DFT results

formula  case  functional  remark  result
gaseous Zr(OMe)4(OH2)⁻  doublet, in loosely held pieces, anion of: aquatetramethoxozirconium  ωB97X-D3(BJ)  the ion is at best metastable  minimum interatomic separation between Zr and O 2.021 Å
gaseous ZrO(OH)⁻  singlet, anion of: hydroxooxozirconium  ωB97X-D3(BJ)  -  length of the shortest bond between central Zr and ligand O 1.760 Å; longest Zr–O distance from the central atom to a ligand 1.992 Å; O–Zr–O interatomic angle 109 degrees
gaseous Zr(OMe)4(CO)⁺  doublet, cation of: carbonyltetramethoxozirconium  ωB97X-D3(BJ)  -  length of the shortest bond between central Zr and ligand O 1.902 Å; longest Zr–O distance from the central atom to a ligand 2.259 Å; zirconium–carbon distance (centre to ligand) 2.530 Å; smallest C–Zr–O valence angle 86 degrees; maximum C-Zr-O angle 179 degrees; O-Zr-O bond angle (min.) 92 degrees